First-principles data

Task: estimate the HSEsol result for InGa2AlP4 [P3m1].
Answer: calculated electronic band gap 1.80 eV

Task: estimate the DFT-HSE06 result for Lu$_{3}$LiAl$_{2}$ [P4/mmm] (remark: without LO-TO splitting).
Answer: highest Γ-point phonon frequency 314 cm⁻¹

Task: estimate the DFT-r2SCAN result for B11 TiAu.
Answer: incompressibility 156 GPa

Task: estimate the PET-OMat-S (machine-learned potential) result for cubic BAs [F-43m] (+3.38% shear strain between [110] and [001]).
Answer: strain energy E$_{s}$ 6.667 meV/atom and stress in shear 4.551 GPa

Task: estimate the DFT-r2SCAN result for In$_{2}$Pd$_{3}$Zn [P4/mmm].
Answer: bulk resistivity × MFP, c direction 12.23 10⁻¹⁶ Ω m²

Q: What does MACE-MPA-0 (machine-learned potential) give for Cu2SnSiP4 [I-4] (remark: without LO-TO splitting)?
A: The highest Γ-point phonon frequency is 363 cm⁻¹.

Task: estimate the AM05 result for zinc-blende BeSe [F-43m] (-2.4% biaxial strain in the (111) plane).
Answer: strain energy E$_{s}$ 11.89 meV/atom and mean in-plane stress (negative in compression) -4.908 GPa

Q: What does DFT-PBEsol give for ordered In$_{0.5}$Ga$_{0.5}$MoO$_{4}$ [P-3m1] (remark: without LO-TO splitting)?
A: The highest Γ-point phonon frequency is 980 cm⁻¹.